DFT results

Calculations on tetragonal Co1 Ni4 Pd2 Pt1 [P4/mmm, #123] with SevenNet-l3i5 (machine-learned potential) yield a shear modulus (Hill average) of 69.56 GPa, a Young's modulus (Hill average) of 187.5 GPa, an elastic constant C11 of 278.8 GPa, an elastic constant C12 of 171.3 GPa, an elastic constant C13 of 180.1 GPa and an elastic constant C33 of 232.5 GPa.
Calculations on orthorhombic Li1 Na3 S4 [Amm2, #38] with r²SCAN (remark: doubtful) yield a mean electron effective mass of 0.73 electron masses.